Crystal & Symmetry & Case & Theory & Result \\
\hline
In4TeSeS2 & Cm, no. 8 & isolated sheet, 1 monolayer & SevenNet-l3i5+D3(BJ) (machine-learned potential) & cleaving energy 0.24 J/m2 \\
OsFe2NiB4 & Pm, no. 6 & - & MS2 & total magnetic moment per atom 0.36 μB per atom \\